Simulation summary

Q: What does PBE give for a neutral Ga vacancy in In3GaN4 (space group P3m1) (32-atom cell, from the pure elements)?
A: The formation energy is 6.00 eV.

Task: estimate the revPBE result for the (001) surface of PbCl2-type strontium fluoride (slab thickness = 14.8 Å) (remark: doubtful: it includes the strain energy of another functional's geometry).
Answer: surface energy γ 0.38 J/m2
Measurements on SrF2 (fluorite, Fm-3m) find a surface energy of 0.42 J/m² (controlled cleavage).